First-principles data

## the reaction Mo(NH3)F* → Mo(NH2)(HF)* on Mo/N-terminated β-Mo2N(001)
RPBE//rev-vdW-DF2 results
remark: probably too high; no saddle, and the path may rise further
forward barrier on the proposed reaction coordinate, measured from the adsorbed reactant: 1.63 eV

## 4H-SiC [P6₃mc, No. 186], Mn_Si, Wyckoff 2a site, 4-fold coordinated by C, mean neighbour distance 1.88 Å
DD-RSH-CAM results
remark: this method missed its lab check on levels
300 K emission peak width (FWHM) for capture of a CBM electron by the 0 charge state: 0.38 eV

## reaction of aqueous MoO₂(OH)₂(H₂O) with HF to form MoO₂F(OH)(H₂O)₂
ωB97M-V/SMD//B3LYP-D4 with 12 explicit outer waters plus a DLPNO-CCSD(T) correction found without them results
remark: not checked against measurements, and ωB97M-V/SMD's mean absolute error on binding constants is 1.8 log units
log K at 25 °C: 6.1

## MeNH2 adsorbed on fluorinated α-Al2O3(0001), with 15.3 bridging F per nm², molecular adsorption, coverage 0.73 nm⁻²
r2SCAN+rVV10 results
remark: not checked against measurements
Ead (negative values indicate attraction to the surface): -0.28 eV

## methylated amorphous SiO2 (a model of SiOCH), with 2.8 Si-CH3 and 1.4 OH per nm², reaction CH3O3S* + H2 → MeSO3H + H* at a full inhibitor layer of methanesulfonic acid (bound by MeSO3H + OH* → CH3SO3* + H2O; 0.7 per nm²), 1.45 nm² cell, gas at 10 Pa
transition-state theory on rev-vdW-DF2//r2SCAN+rVV10 results
remark: r2SCAN+rVV10 missed its lab check on layers' densities and losses; one patch of a glass that a learned potential made; the slab may have a lower form
common logarithm of the net per-site reaction rate in s⁻¹ at 150 °C, competition from other reactions ignored: -18.6
common logarithm of the net per-site reaction rate in s⁻¹ at 250 °C, competition from other reactions ignored: -14.7
common logarithm of the net per-site reaction rate in s⁻¹ at 350 °C, competition from other reactions ignored: -12.0
common logarithm of the net per-site reaction rate in s⁻¹ at 450 °C, competition from other reactions ignored: -10.1

## hydroxylated monoclinic ZrO2(-111), with 4.5 bridging OH per nm², reaction O-H* + MoO2Cl2 → O-MoO2Cl* + HCl at a full inhibitor layer of trimethoxy(propyl)silane (bound by Si(nPr)(OMe)3 + H* → SiC5H13O2* + CH4O; 2.3 per nm²), less one molecule per cell,, 1.33 nm² cell
optB88-vdW//r2SCAN+rVV10 results
remark: not checked against measurements
ΔE, separated reactants → adsorbed products: -2.29 eV
reaction energy to the fully separated products, referenced to the separated reactants: -1.78 eV

## gas-phase oxidative addition Rh(C2H4)2(acac) + H2 → RhH2(C2H4)2(acac), acac: acetylacetonate
transition-state theory with Eckart tunneling on ωB97M-V//ωB97X-D3(BJ) results
remark: this method missed its lab check on rates; may be far slower at low pressure
log₁₀ of the second-order rate constant (cm³ molecule⁻¹ s⁻¹) in the infinite-pressure limit at 100 °C: -21.8
log₁₀ of the second-order rate constant (cm³ molecule⁻¹ s⁻¹) in the infinite-pressure limit at 200 °C: -19.6
log₁₀ of the second-order rate constant (cm³ molecule⁻¹ s⁻¹) in the infinite-pressure limit at 300 °C: -18.2
log₁₀ of the second-order rate constant (cm³ molecule⁻¹ s⁻¹) in the infinite-pressure limit at 400 °C: -17.1

## BPSG with an atomic ratio B:P:Si = 3:2:14 (modeled as Si₂₈B₆P₄O₇₅), reaction P-O + H2O → P-OH + H-O of one molecule with one P-O bond, at one 1.58 Å bond of the attacked PO4 unit, selected for low transition-state energy, the leaving O bridging 1 P and 1 Si at an angle of 131°
r2SCAN on r2SCAN+rVV10 geometries results
remark: barely checked against measurements; the glass is a bond-switching model; other bonds change too; probably about 0.2 eV too low, to judge by coupled cluster on molecules; the highest of 3 saddles; the H passes by way of another atom; a higher saddle may lie on the way
ETS (vs. free gas + empty glass): 0.88 eV

## HfCuSi2 [P4/nmm], r2SCAN structure
r2SCAN + spin-orbit coupling results
mean Fermi velocity vF: 6.15 ×10⁵ m/s

## amorphous ternary oxide containing indium and zinc in a mole ratio of 1 to 2, O atom (bonded to 4 In; 3.11 Å from the defect) at interstitial H (charge -1; as a hydroxyl; nearest metals Zn at 2.4 Å, Zn at 2.5 Å, In at 2.6 Å, In at 2.6 Å and In at 2.8 Å)
r²SCAN results
remark: not checked against measurements; a learned potential made the glass; it may ionize in a larger cell; metals trap two of the electrons, and in HSE06 such forms are almost never as stable as charge +1; includes a lasting rearrangement of the glass; without the cell's charged background, about 0.2 eV higher per unit of positive charge; with the core hole its sign may differ
O 1s binding energy shift in the initial-state approximation, relative to the O mean in the pristine film: -0.38 eV
initial-state chemical shift of the O 1s XPS binding energy from the same atom's defect-free value: 0.07 eV

## TiSi2-type TiGe₂, upper face (101), I along [10-1], single grain, diffuse surfaces (p = 0), lattice axes ordered a < b < c
r2SCAN + a Boltzmann size-effect model results
remark: not checked against measurements; its bulk resistivity comes from a calculation that missed its lab check
electrical resistivity at T = 295 K for a square cross-section interconnect line with 5 nm width: 35.6 uOhm cm
electrical resistivity at T = 295 K for a square cross-section interconnect line with 10 nm width: 24.7 uOhm cm
electrical resistivity at T = 295 K for a square cross-section interconnect line with 20 nm width: 19.0 uOhm cm

## gas-phase reaction Mg(OEt)2 → MgH(OEt) + MeCHO
ωB97M(2)//PBE0-D3(BJ) results
remark: not checked against measurements
reaction enthalpy change, ΔH_rxn (298 K): 162.7 kJ mol⁻¹

## gas-phase reaction SiH₂Cl₂ + HN(CH₃)₂ → SiHCl₂N(CH₃)₂ + H₂
r2SCAN-D4//ωB97X-D3(BJ) results
enthalpy change from reactants to products at 298 K: -70.6 kJ mol⁻¹

## amorphous In2O3, H atom (of a hydroxyl; nearest O at 0.996 and 1.78 Å; its O has In at 2.24 Å (which has 6 O), In at 2.26 Å (6 O), In at 2.27 Å (6 O)) at interstitial H (charge -1; as a hydroxyl; nearest metals In at 2.9 Å, In at 2.9 Å, In at 2.9 Å, In at 3.0 Å and In at 3.0 Å)
LAK on r2SCAN geometries results
remark: such values missed their lab check, which had only other elements; a learned potential made the glass; it may ionize in a larger cell; metals trap two of the electrons, and in HSE06 such forms are almost never as stable as charge +1; includes a lasting rearrangement of the glass
electric quadrupole coupling constant C_Q of the ²H nucleus: 0.205 MHz
asymmetry parameter η of the electric field gradient tensor: 0.01

## the gas-phase reaction IrI3 → IrI2 + I
ωB97M(2)//PBE0-D3(BJ) results
remark: not checked against measurements; a ground state's spin is unsure; spin-orbit coupling is treated only roughly
molar enthalpy of reaction at 298 K: 178.1 kJ mol⁻¹

## Ag [Fm-3m, No. 225], kink in the [011]-oriented step on the (100) surface, kinked (29 -5 3) surface without reconstruction, kink separation 11.5 Å, terraces of width 10.4 Å, 11-coordinate silver atom counting bonds up to 3.44 Å
GGA-PBEsol results
z − z_bulk (z along the outward normal of the vicinal surface): 0.04 angstrom
mean bond-length relaxation (d − d_bulk)/d_bulk: -0.3 %
centre of the occupied d band (εd − EF): -4.30 eV